First-principles data

Formula & System & Theory & Remark & Magnetic moment (q = 0) [μB] \\
\hline
Si & substitutional Au neighboring substitutional In & HSE06 & another spin is within 0.1 eV & 2 \\
tetragonal SrTiO₃ & vacancy on the Ti sublattice & HSE06 & sensitive to the host's soft mode; the perfect host can distort, which the reference lacks; the host may rearrange around v_Ti(0); v_Ti can rearrange into a lower defect & 0 \\